Relaxed structures from a DFT study of a free-standing (100) film of 6 cation layers cut from cubic (fluorite, Fm-3m) CeO2; with 1 × (O replaced by NH) on each face per 29 Å² cell

They can include metastable forms, forms that only their symmetry keeps from distorting, and reference structures, such as a clean host or a free molecule. Many lattices were held, and may come from another functional. Learned potentials proposed many of the starting structures, and made any amorphous part.

A film (12 Ce, 2 H, 2 N and 22 O atoms), relaxed in r2SCAN+rVV10:
38
Lattice="5.4268 0 0 0 5.4268 0 0 0 32" pbc="T T F"
H 3.737 4.405 7.022
N 3.837 4.305 8.04
O 1.179 1.536 8.145
Ce 0.003 0.064 9.208
Ce 2.652 2.713 9.208
O 4.068 1.381 10.378
O 1.335 4.075 10.377
O 1.362 1.354 10.737
O 4.065 4.077 10.697
Ce 5.413 2.731 11.922
Ce 2.717 5.425 11.922
O 4.067 1.362 13.193
O 1.355 4.077 13.191
O 1.354 1.363 13.377
O 4.068 4.076 13.361
Ce 0.001 0.009 14.641
Ce 2.71 2.716 14.641
O 4.07 1.363 15.936
O 1.356 4.076 15.929
O 1.356 1.363 16.07
O 4.07 4.076 16.063
Ce 2.712 0.004 17.358
Ce 0.003 2.724 17.358
O 4.072 1.363 18.638
O 1.358 4.078 18.621
O 1.359 1.364 18.808
O 4.071 4.077 18.806
Ce 5.419 0.019 20.077
Ce 2.723 2.713 20.077
O 4.072 1.366 21.302
O 1.369 4.07 21.262
O 1.342 1.363 21.622
O 4.075 4.096 21.621
Ce 2.66 0.001 22.791
Ce 0.01 2.779 22.791
O 1.19 4.249 23.854
N 3.849 1.59 23.96
H 3.75 1.688 24.978

A film (12 Ce, 2 H, 2 N and 22 O atoms), relaxed in r2SCAN+rVV10:
38
Lattice="5.4268 0 0 0 5.4268 0 0 0 31.9" pbc="T T F"
H 0.97 3.693 6.984
N 1.081 3.805 8
O 3.857 1.154 8.101
Ce 5.353 0.004 9.163
Ce 2.705 2.652 9.164
O 1.348 1.338 10.345
O 4.04 4.073 10.345
O 1.346 4.071 10.638
O 4.071 1.369 10.678
Ce 5.424 2.721 11.875
Ce 2.692 5.416 11.876
O 1.346 1.357 13.174
O 4.061 4.069 13.174
O 4.059 1.356 13.3
O 1.347 4.071 13.284
Ce 5.414 0.003 14.593
Ce 2.707 2.71 14.593
O 1.348 1.356 15.95
O 1.348 4.07 15.944
O 4.062 4.07 15.95
O 4.062 1.357 15.957
Ce 5.422 2.716 17.307
Ce 2.702 5.423 17.307
O 4.064 1.355 18.617
O 1.349 4.07 18.6
O 1.35 1.357 18.725
O 4.062 4.069 18.725
Ce 5.41 0.01 20.024
Ce 2.715 2.705 20.025
O 1.363 4.058 21.221
O 4.065 1.355 21.262
O 1.332 1.353 21.554
O 4.067 4.088 21.554
Ce 5.425 2.774 22.736
Ce 2.646 5.423 22.736
O 1.149 4.272 23.798
N 3.801 1.62 23.899
H 3.691 1.728 24.916

A film (12 Ce, 2 H, 2 N and 22 O atoms), relaxed in r2SCAN+rVV10:
38
Lattice="5.4268 0 0 0 5.4268 0 0 0 32" pbc="T T F"
H 1.29 4.025 7.015
N 1.304 4.04 8.043
O 4.025 1.335 8.157
Ce 5.375 0.035 9.233
Ce 2.725 2.686 9.233
O 1.342 1.362 10.407
O 4.052 4.078 10.407
O 1.341 4.078 10.714
O 4.057 1.366 10.757
Ce 5.422 2.729 11.947
Ce 2.69 5.425 11.946
O 1.345 1.364 13.242
O 4.058 4.077 13.242
O 4.058 1.364 13.375
O 1.345 4.077 13.356
Ce 5.414 0.011 14.663
Ce 2.707 2.717 14.663
O 1.35 1.364 16.019
O 4.063 1.364 16.027
O 1.35 4.077 16.013
O 4.064 4.077 16.019
Ce 2.706 0.004 17.376
Ce 5.426 2.724 17.376
O 4.07 1.363 18.685
O 1.354 4.078 18.669
O 1.356 1.365 18.795
O 4.068 4.077 18.795
Ce 5.417 0.018 20.093
Ce 2.723 2.713 20.093
O 4.074 1.364 21.33
O 1.372 4.066 21.291
O 1.341 1.362 21.623
O 4.077 4.097 21.623
Ce 2.657 0.004 22.805
Ce 0.009 2.783 22.806
O 1.163 4.276 23.868
N 3.814 1.625 23.969
H 3.703 1.735 24.985

A film (12 Ce, 2 H, 2 N and 22 O atoms), relaxed in r2SCAN+rVV10:
38
Lattice="5.4268 0 0 0 5.4268 0 0 0 32" pbc="T T F"
H 4.073 4.059 6.988
O 4.076 4.056 7.95
O 1.365 1.34 8.176
Ce 0.089 0.025 9.33
Ce 2.642 2.653 9.33
O 4.079 1.339 10.406
N 1.366 4.052 10.414
O 4.08 4.052 10.671
O 1.366 1.338 10.779
Ce 0.009 2.728 11.974
Ce 2.724 5.376 11.974
O 4.08 1.339 13.233
O 1.366 4.052 13.267
O 1.366 1.339 13.423
O 4.079 4.052 13.386
Ce 2.719 2.688 14.688
Ce 0.013 5.416 14.688
O 4.079 1.339 15.978
O 1.366 4.053 15.992
O 1.366 1.34 16.114
O 4.079 4.053 16.101
Ce 0.006 2.696 17.405
Ce 2.725 5.41 17.405
O 4.078 1.341 18.671
O 1.366 4.053 18.689
O 4.08 4.054 18.849
O 1.365 1.339 18.853
Ce 2.712 2.707 20.124
Ce 0.017 5.403 20.124
O 4.091 1.329 21.312
O 1.366 4.054 21.351
O 1.369 1.361 21.666
O 4.059 4.051 21.664
Ce 2.727 0.045 22.838
Ce 5.375 2.694 22.838
O 3.877 1.542 23.896
N 1.1 4.32 23.998
H 0.981 4.438 25.012
